1. monoclinic ZrO2 in P21/c, La on Zr's site next to Ta on Zr's site, charge -1, spin 1/2, about C1 symmetry, nucleus: Zr with 7 O at 2.02 to 2.29 Å, 3.96 Å from the atom with the most spin: hybrid DFT (HSE06) (remark: not checked against measurements) quadrupole coupling eQVzz/h of ⁹¹Zr -30.3 MHz, field-gradient asymmetry η 0.56